the dissociation of adsorbed CH$_2$ into adsorbed CH and H on Mo/Si-terminated tetragonal MoSi$_2$(110) was studied in r2SCAN+rVV10//rev-vdW-DF2 (remark: not checked against measurements), where its reaction energy at infinite separation of the adsorbed species equals -0.59 eV.
*CH$_2$NH → *CHNH + *H on Al$_3$Ta(110) (Al-terminated) was studied in RPBE//rev-vdW-DF2 (remark: not checked against measurements), where its reaction energy at infinite separation of the adsorbed species equals 0.43 eV.
Within RPBE//rev-vdW-DF2, CH$_2$CH(O)CHCH* dissociation to CH$_2$CH(O)CHC* + H* at the (111) surface of iridium (remark: not checked against measurements) is found to have a reaction energy at infinite separation of the adsorbed species of -0.37 eV.
Within r2SCAN+rVV10//rev-vdW-DF2, cyclo[CCHCHCHCHCH](ads) + O(ads) → cyclo[CCCHCHCHCH](ads) + OH(ads) on Rh(211) (remark: not checked against measurements; the slab's lower magnetic state isn't used) is found to have a reaction energy at infinite separation of the adsorbed species of 0.08 eV.
SiCl$_2$F* → SiCl$_2$* + F* on the Si-terminated tetragonal WSi$_2$(112) surface was studied in rev-vdW-DF2 (remark: not checked against measurements), where its reaction energy at infinite separation of the adsorbed species equals -0.28 eV.
Within r2SCAN+rVV10//rev-vdW-DF2, Ta(NH$_2$)F$_5$(ads) → Ta(NH$_2$)F$_4$(ads) + F(ads) on ε-TaN(10-11) (N termination) (remark: this method puts whole depositions too far uphill; a bond is so stretched that an adsorbate may be little more than its pieces) is found to have a reaction energy at infinite separation of the adsorbed species of -1.45 eV.
Within r2SCAN+rVV10//rev-vdW-DF2, *MoO(NH$_2$)Cl$_3$ → *MoO(HCl)(NH)Cl$_2$ on β-Mo$_2$N(001) (Mo/N termination) (remark: this method puts whole depositions too far uphill) is found to have a reaction energy at infinite separation of the adsorbed species of 1.49 eV.
Within optB88-vdW//rev-vdW-DF2, the dissociation of adsorbed CNH$_2$ into adsorbed CNH and H on the Al/Rh-terminated RhAl(110) surface (remark: not checked against measurements) is found to have a reaction energy at infinite separation of the adsorbed species of -0.13 eV.
The reaction SiMe3(NMe2) → SiMe3* + NMe2* (opening one of the surface's Si-O bonds; SiMe3(NMe2) = (dimethylamino)trimethylsilane) on α-cristobalite SiO$_2$(101) slab with 4.9 Si-H terminations per nm² of surface (slab cell with a surface area of 1.63 nm²) was studied in HSE06-D3(BJ)//r2SCAN+rVV10 (remark: not checked against measurements), where its reaction energy before product desorption, relative to the separated reactants equals 0.72 eV.
Within HSE06-D3(BJ)//r2SCAN+rVV10, the reaction [C4H9O3P]H* + Hf(NMe2)4 → [C4H9O3P]Hf(NMe2)3* + HNMe2 (Hf(NMe2)4 = tetrakis(dimethylamido)hafnium) at a full inhibitor layer of butylphosphonic acid (bound by BuPO3H2 + OH* → PC4H10O3* + H2O; 4.7 per nm²) on amorphous Ta$_2$O$_5$ surface with an OH density of 4.7 nm⁻² (slab cell with a surface area of 1.27 nm²) (remark: not checked against measurements; one patch of a glass that a learned potential made; the slab has a lower form) is found to have a reaction energy before product desorption, relative to the separated reactants of 0.53 eV.
Within rev-vdW-DF2, the reaction Al(C2H5)(Cp)* → Al(Cp)* + C2H5* on Al/Sc-terminated Al3Sc(111) (remark: this method puts whole depositions too far uphill) is found to have a reaction energy at infinite separation of the adsorbed species of -0.08 eV.
the reaction MoCpCl2* → MoCpCl* + Cl* on Mo(110) was studied in optB88-vdW//rev-vdW-DF2 (remark: this method puts whole depositions too far uphill), where its reaction energy at infinite separation of the adsorbed species equals -0.67 eV.